The reaction AlBr* + 2 F* → Al vacancy + AlF2Br(g) at a top Al atom (originally bonded to 5 F) on α-AlF3 (11-20) (1.39 nm² cell) was studied in RPBE//r²SCAN+rVV10 (remark: not checked against measurements), where its E_des of the etch product equals 2.00 eV. Within rev-vdW-DF2//r²SCAN+rVV10, the reaction Sn(CF3COO)4* + 4 H* (on O) → Sn vacancy holding 4 H + Sn(CF3COO)4(g) at a top Sn atom (originally bonded to 5 O) on clean (110) facet of rutile-structured SnO2 (1.29 nm² cell) (remark: not checked against measurements; a state may be metastable; crowded by its periodic images; sensitive to the slab's thickness) is found to have an E_des of the etch product of 3.22 eV. The reaction Hf(dmae)2* + 2 F* → Hf vacancy + HfF2(dmae)2(g) (dmae = 2-dimethylaminoethoxide) at a top Hf atom (originally bonded to 6 F) on (100) surface of HfF4 (1.52 nm² cell) was studied in RPBE//r²SCAN+rVV10 (remark: not checked against measurements; a state may be metastable), where its E_des of the etch product equals 0.32 eV. The reaction HfH2* + 2 F* → Hf vacancy + HfH2F2(g) at a top Hf atom (originally bonded to 6 F; already out on the surface, 6.3 Å from its lattice site) on F-terminated m-HfO2(-111) (18.3 F nm⁻²) (in a rebuilt form of the surface, 1.31 nm² cell) was studied in ωB97M-V//r²SCAN+rVV10 (remark: not checked against measurements; includes a rearrangement of the surface; the surface has many rebuilt forms, and lower ones may exist; the surface is metastable, as it has a lower form), where its E_des of the etch product equals 2.59 eV.